Calculated properties

At the AM05 level, neutral antisite tellurium on the lead sublattice (Te_Pb) (next to 3 S and 3 Te) in CdPb4STe4 (space group C2/m, monoclinic) (30-atom host supercell, chemical potentials taken from the elemental phases) (remark: doubtful: it includes the strain energy of another functional's geometry) shows a defect formation energy of 1.58 eV. According to DFT-r2SCAN, a neutral vacancy on the copper sublattice (V_Cu) (site 4 of 4) in AuCu7Sn8 (space group P-3m1, trigonal) (48-atom host supercell, chemical potentials taken from the elemental phases) has a defect formation energy of 0.55 eV. At the DFT-r2SCAN level, a neutral vacancy on the oxygen sublattice (V_O) (site 5 of 7) in MgO7Zn6 (space group R3m, rhombohedral) (42-atom host supercell, chemical potentials taken from the elemental phases) shows a defect formation energy of 4.12 eV. At the MACE-MPA-0 (machine-learned potential) level, neutral antisite palladium on the tin sublattice (Pd_Sn) in AuPd2Sn (space group P4/mmm, tetragonal) (32-atom host supercell, chemical potentials taken from the elemental phases) shows a defect formation energy of 0.86 eV. According to DFT-r2SCAN, a neutral vacancy on the platinum sublattice (V_Pt) (site 3 of 3) in HfPt3Se6Te2 (space group P3m1, trigonal) (36-atom host supercell, chemical potentials taken from the elemental phases) (remark: doubtful: it includes the strain energy of another functional's geometry) has a defect formation energy of 2.74 eV. According to DFT-PBEsol, a neutral vacancy on the tin sublattice (V_Sn) (3-fold site) in Bi2PSn4 (space group R-3m, rhombohedral) (28-atom host supercell, chemical potentials taken from the elemental phases) (remark: doubtful) has a defect formation energy of 0.92 eV. At the DFT-PBEsol level, a neutral Cs vacancy in Cs2CaSe2 (space group C2/c) (30-atom cell, from the pure elements) shows a defect formation energy of 2.96 eV. According to DFT-PBEsol, neutral antisite platinum on the zirconium sublattice (Pt_Zr) in AlPt6Zr (space group P4/mmm, tetragonal) (32-atom host supercell, chemical potentials taken from the elemental phases) has a defect formation energy of 4.90 eV. According to DFT-PBEsol, neutral antisite gold on the hafnium sublattice (Au_Hf) in AuHf4S8 (space group I-4m2, tetragonal) (26-atom host supercell, chemical potentials taken from the elemental phases) has a defect formation energy of 4.63 eV. At the MACE-MPA-0 (machine-learned potential) level, a neutral vacancy on the cesium sublattice (V_Cs) in C6Cs2FeN6Ni (space group Fm-3m, cubic) (32-atom host supercell, chemical potentials taken from the elemental phases) shows a defect formation energy of 3.72 eV. According to r2SCAN+D4, a neutral lithium interstitial (Li_i) in Cl4LiTl (space group C2/m, monoclinic) (36-atom host supercell, chemical potentials taken from the elemental phases) (remark: doubtful: it includes the strain energy of another functional's geometry) has a defect formation energy of -2.58 eV. According to PET-OMat-S (machine-learned potential), a neutral Te-on-Hg antisite in Cd2HgTe3 (space group P-4m2) (24-atom cell, from the pure elements) has a defect formation energy of 1.29 eV. At the DFT-r2SCAN level, a neutral Ga-on-Mo antisite in MoGaO4 (space group I41md) (36-atom cell, from the pure elements) shows a defect formation energy of 1.20 eV. At the SevenNet-l3i5 (machine-learned potential) level, a neutral vacancy on the carbon sublattice (V_C) (next to 6 Ti) in Al2C4TaTi5 (space group P-3m1, trigonal) (48-atom host supercell, chemical potentials taken from the elemental phases) shows a defect formation energy of 1.99 eV. According to r2SCAN+rVV10, a neutral vacancy on the oxygen sublattice (V_O) (next to 3 Mo) in Mo3Ni2O8 (space group P63mc, hexagonal) (26-atom host supercell, chemical potentials taken from the elemental phases) has a defect formation energy of 4.94 eV. According to rVV10, a neutral zirconium interstitial (Zr_i) in Hf2S3Se5Zr2 (space group P1, triclinic) (48-atom host supercell, chemical potentials taken from the elemental phases) has a defect formation energy of -1.55 eV. According to r2SCAN+D3(BJ), a neutral vacancy on the zinc sublattice (V_Zn) in ORb2S2Zn2 (space group C2/m, monoclinic) (28-atom host supercell, chemical potentials taken from the elemental phases) has a defect formation energy of 4.51 eV. At the DFT-PBEsol level, neutral antisite zinc on the silver sublattice (Zn_Ag) in AgBaZn2 (space group R-3m, rhombohedral) (32-atom host supercell, chemical potentials taken from the elemental phases) shows a defect formation energy of 0.06 eV. At the DFT-PBEsol level, a neutral vacancy on the yttrium sublattice (V_Y) (site 4 of 4) in CoIn3Y8 (space group P63mc, hexagonal) (24-atom host supercell, chemical potentials taken from the elemental phases) shows a defect formation energy of 2.21 eV. According to MS1, neutral antisite zirconium on the palladium sublattice (Zr_Pd) (site 2 of 3) in Pd5Zr3 (space group P4/mmm, tetragonal) (32-atom supercell, Zr-rich conditions) (remark: doubtful: it includes the strain energy of another functional's geometry) has a defect formation energy of 0.93 eV. According to WC, neutral antisite selenium on the mercury sublattice (Se_Hg) (site 1 of 2) in CdHgSe3Zn (space group P3m1, trigonal) (36-atom host supercell, chemical potentials taken from the elemental phases) (remark: doubtful: it includes the strain energy of another functional's geometry) has a defect formation energy of 1.69 eV. According to DFT-r2SCAN, a neutral Sr vacancy (12-fold site) in Sr6RhGa2 (space group P31m) (27-atom cell, from the pure elements) has a defect formation energy of 1.25 eV. According to BLYP, a neutral La interstitial in LaPd4Al (space group Cmmm) (36-atom cell, from the pure elements) (remark: doubtful: it includes the strain energy of another functional's geometry) has a defect formation energy of 3.40 eV. At the BEEF-vdW level, a neutral vacancy on the titanium sublattice (V_Ti) in AlCoTi (space group Cmcm, orthorhombic) (36-atom host supercell, chemical potentials taken from the elemental phases) (remark: doubtful: it includes the strain energy of another functional's geometry) shows a defect formation energy of 2.72 eV. According to r2SCAN+rVV10, a neutral O vacancy in IrCoPbO6 (space group P312) (27-atom cell, from the pure elements) (remark: doubtful: it includes the strain energy of another functional's geometry) has a defect formation energy of 2.32 eV. According to DFT-HSE06, a neutral vacancy on the zinc sublattice (V_Zn) (site 2 of 5) in MgO6Zn5 (space group Pm, monoclinic) (24-atom host supercell, chemical potentials taken from the elemental phases) (remark: doubtful: it includes the strain energy of another functional's geometry) has a defect formation energy of 6.74 eV. According to SCAN, a neutral vacancy on the silicon sublattice (V_Si) (next to 1 Mo, 2 Nb, 5 Si and 2 W) in Mo2NbSi8W (space group I4/mmm, tetragonal) (24-atom host supercell, chemical potentials taken from the elemental phases) (remark: doubtful: it includes the strain energy of another functional's geometry) has a defect formation energy of 3.06 eV. According to TM, a neutral C vacancy (site 1 of 2) in Nb2TiC3 (space group C2/m) (36-atom cell, from the pure elements) (remark: doubtful: it includes the strain energy of another functional's geometry) has a defect formation energy of 0.34 eV. At the DFT-HSE06 level, neutral interstitial hydrogen (H_i) in Na2O4Rb2Th (space group C2/m, monoclinic) (27-atom host supercell, chemical potentials taken from the elemental phases) (remark: doubtful: it includes the strain energy of another functional's geometry) shows a defect formation energy of 0.89 eV. According to SCAN, a neutral vacancy on the indium sublattice (V_In) (site 1 of 2) in Al3As7In4 (space group Imm2, orthorhombic) (28-atom host supercell, chemical potentials taken from the elemental phases) (remark: doubtful: it includes the strain energy of another functional's geometry) has a defect formation energy of 3.81 eV. At the AM05 level, a neutral vacancy on the fluorine sublattice (V_F) (3-fold site) in BaF8Sr2Zn (space group P2/m, monoclinic) (36-atom host supercell, chemical potentials taken from the elemental phases) (remark: doubtful: it includes the strain energy of another functional's geometry) shows a defect formation energy of 5.70 eV. At the DFT-r2SCAN level, a neutral vacancy on the zinc sublattice (V_Zn) in Fe2GaZn (space group P4/mmm, tetragonal) (32-atom host supercell, chemical potentials taken from the elemental phases) shows a defect formation energy of 1.22 eV.